Calculated properties

Co3Ni3PdPt (Fmmm, orthorhombic)
functional: PET-OMat-S (machine-learned potential)
transverse speed of sound in a polycrystal: 2.862 km/s
elastic Debye temperature: 413.4 K

CsF6MgMnRb (Pmmm, orthorhombic)
functional: SevenNet-0+D3(BJ) (machine-learned potential)
transverse speed of sound in a polycrystal: 2.667 km/s
elastic Debye temperature: 356.3 K

Ba3Ge2InZn (C2/c, monoclinic)
functional: PET-MAD-S 1.6 (machine-learned potential)
transverse speed of sound in a polycrystal: 1.917 km/s
elastic Debye temperature: 198.6 K

ordered Cd0.6Hg0.4Se0.6S0.4 (Cm, monoclinic)
functional: PET-MAD-S 1.6 (machine-learned potential)
transverse speed of sound in a polycrystal: 1.515 km/s
elastic Debye temperature: 168.0 K

Ca2FH3 (Pmc21, orthorhombic)
functional: SevenNet-l3i5+D3(BJ) (machine-learned potential)
transverse speed of sound in a polycrystal: 3.353 km/s
elastic Debye temperature: 486.8 K

ordered TlO3Br0.5Cl0.5 (R3m, rhombohedral)
functional: GGA-PBEsol
transverse speed of sound in a polycrystal: 1.290 km/s
elastic Debye temperature: 165.1 K

Cd5HgS3Se3 (Cm, monoclinic)
functional: PET-OMAD-S (machine-learned potential)
transverse speed of sound in a polycrystal: 1.617 km/s
elastic Debye temperature: 182.2 K

ordered Al0.625Ga0.375P0.5As0.5 (Cm, monoclinic)
functional: GFN1-xTB (tight binding)
transverse speed of sound in a polycrystal: 2.619 km/s
elastic Debye temperature: 304.1 K